Simulation summary

1. Nb2P5 (space group Pnma), (101) facet, a half-occupied layer of P termination above Nb: DFT (r2SCAN) vacuum work function 4.60 eV
2. Al2Pt7Ca3 (space group R-3m), (01-12) facet, Pt2Al termination above Ca: DFT (r2SCAN) vacuum work function 3.96 eV
3. FeUSi (space group Pnma), (100) facet, Si termination above Fe: DFT (r2SCAN) vacuum work function 4.23 eV
4. Al12W (space group Im-3), (110) facet, a half-occupied layer of Al termination above 2 Al and 2 Al: DFT (r2SCAN) vacuum work function 4.02 eV